Compound	Case	Method	Remark	¹⁷O quadrupole coupling C_Q (eQV_zz/h) [MHz]	EFG asymmetry parameter η
amorphous InGaZnO4 (cooled at 3 K/ps)	O atom (neighbours Ga at 1.83 Å (which has 4 O), Zn at 1.89 Å (3 O), Zn at 1.97 Å (4 O); 2.54 Å from the defect) at an O vacancy holding one H (charge -1; as H on metal; the missing O was bonded to 1 Ga and 2 Zn; nearest metals Ga at 1.8 Å, Zn at 2.0 Å, Zn at 2.7 Å, Ga at 3.0 Å and Ga at 3.3 Å)	HSE06 on r²SCAN geometries	such values missed their lab check; a learned potential made the glass; metals trap two of the electrons, and in HSE06 such forms are almost never as stable as charge +1; includes a lasting rearrangement of the glass	5.26	0.66
indium zinc oxide (amorphous, 1 In per 3 Zn)	O atom (bonded to 1 In and 4 Zn at 2.00 to 2.35 Å), defect-free, melt-quenched sample 4	r²SCAN	such values missed their lab check; a learned potential made the glass	2.66	0.22